DFT results

Formula, Space group, Case, Method, Remark, ⁷⁵As isotropic hfcc [MHz], ⁷⁵As anisotropic hyperfine constant b (A∥ = a + 2b) [MHz]
zinc-blende gallium monoarsenide, #216, "interstitial carbon, charge 0, spin 1, about Cs symmetry, nucleus: As with 1 C at 1.84 Å and 2 Ga at 2.41 Å, 1.84 Å from the atom with the most spin", PBEsol on HSE06 geometries, the isotropic part lacks core polarization; in a test radical the isotropic part was over 25% off the all-electron value, 1.45, 91.1
α-quartz SiO2, P3221, "Al on Si's site next to As on Si's site, charge +1, spin 1/2, about C1 symmetry, nucleus: As with 4 O at 1.65 to 1.68 Å, part of the defect, 4.05 Å from the atom with the most spin", DD-PBE0 on HSE06 geometries, "HSE06, which gave the structure, may spread the hole too far; the isotropic part lacks core polarization", -0.69, 0.20